First-principles data

Br6 Fr2 Na1 Tb1 (Fm-3m) by r2SCAN+rVV10 => closest Tb–Br contact distance 2.78 Å, closest Na–Br contact distance 2.86 Å, closest Fr–Br contact distance 3.99 Å
K2CdFeF6 (I4/mmm) by r2SCAN+U => closest Fe–F contact distance 1.99 Å, closest Cd–F contact distance 2.19 Å, closest K–F contact distance 3.00 Å
ordered K1.5Na0.5NpSe3 (C2/m) by r2SCAN+rVV10 => closest Np–Se contact distance 2.84 Å, closest Na–Se contact distance 3.02 Å, closest K–Se contact distance 3.19 Å
Au1 Cl1 Fr1 I2 (I4/mmm) by r2SCAN+rVV10 => closest Au–Cl contact distance 2.32 Å, closest Au–I contact distance 2.68 Å, closest Fr–I contact distance 4.04 Å
Rh1 Ru3 Y4 (Pmmm) by r2SCAN => closest Y–Ru contact distance 2.92 Å, closest Y–Rh contact distance 2.94 Å
C5H4N6O4 (Pca21) by r2SCAN+rVV10 => closest H–N contact distance 1.05 Å, closest C–H contact distance 1.09 Å, closest O–N contact distance 1.22 Å, closest C–N contact distance 1.30 Å, closest C–O contact distance 1.34 Å
Ba1 Mg1 P2 Sr1 (Cmc21) by r2SCAN+rVV10 => closest Mg–P contact distance 2.60 Å, closest Sr–P contact distance 2.98 Å, closest Ba–P contact distance 3.12 Å
Cl5 Cs2 Mo1 S1 (I4mm) by r2SCAN+U+rVV10 => closest Mo–S contact distance 2.15 Å, closest Mo–Cl contact distance 2.43 Å, closest Cs–Cl contact distance 3.56 Å
NH4B6PO10(OH)4·H2O (P-1) by r2SCAN+rVV10 => closest H–O contact distance 0.97 Å, closest N–H contact distance 1.03 Å, closest B–O contact distance 1.35 Å, closest P–O contact distance 1.52 Å
Mo1 Nb2 Zr1 (Immm) by r2SCAN => closest Nb–Mo contact distance 2.74 Å, closest Zr–Mo contact distance 2.89 Å
Ag4 Au1 Sr1 (F-43m) by r2SCAN => smallest silver–silver separation d_min 2.78 Å, closest Ag–Au contact distance 3.28 Å, closest Sr–Ag contact distance 3.28 Å
Cs2 I4 Pt1 (I4/mmm) by r2SCAN+rVV10 => closest Pt–I contact distance 2.63 Å, closest Cs–I contact distance 3.87 Å
Ir4 Ni1 Si3 Y2 (P-4m2) by r2SCAN => closest Ir–Si contact distance 2.35 Å, closest Ni–Ir contact distance 2.42 Å, closest Y–Ir contact distance 3.09 Å
LaRuCuGa2 (P4/nmm) by r2SCAN => closest Cu–Ga contact distance 2.49 Å, closest Ru–Ga contact distance 2.49 Å, closest La–Ru contact distance 3.12 Å
Ca3AuN (Pm-3m) by r2SCAN => closest Ca–N contact distance 2.40 Å, closest Ca–Au contact distance 3.40 Å
scandium(III) selenide (Immm) by r2SCAN => closest Sc–Se contact distance 2.68 Å
Np1 Rb5 S6 (C2/m) by r2SCAN+rVV10 => closest Np–S contact distance 2.50 Å, closest Rb–S contact distance 3.20 Å
Ca1 Sr10 (C2/m) by r2SCAN => smallest strontium–strontium separation d_min 4.21 Å, closest Sr–Ca contact distance 4.22 Å
Co1 Fe1 Ga2 Hf2 Ir2 (P-4m2) by r2SCAN => closest Fe–Ga contact distance 2.68 Å, closest Hf–Co contact distance 2.68 Å, closest Hf–Fe contact distance 2.68 Å, closest Hf–Ir contact distance 2.68 Å, closest Ir–Ga contact distance 2.68 Å
ThNi2Al3 (P6/mmm) by r2SCAN => closest Ni–Al contact distance 2.54 Å, closest Th–Ni contact distance 3.06 Å
As1 Bi1 C2 Zr4 (P-6m2) by r2SCAN => closest Zr–C contact distance 2.33 Å, closest Zr–As contact distance 2.75 Å, closest Zr–Bi contact distance 3.15 Å
CaIn5Ga (P4/mmm) by r2SCAN => closest In–Ga contact distance 2.91 Å, smallest indium–indium separation d_min 3.16 Å, closest Ca–In contact distance 3.30 Å
As2 C2 Nb1 Ti3 (P3m1) by r2SCAN => closest Ti–C contact distance 2.17 Å, closest Nb–C contact distance 2.23 Å, closest Ti–As contact distance 2.60 Å
ordered BaMg1.5Cd0.5 (P63/mmc) by r2SCAN => smallest magnesium–magnesium separation d_min 3.11 Å, closest Mg–Cd contact distance 3.13 Å, closest Ba–Mg contact distance 3.69 Å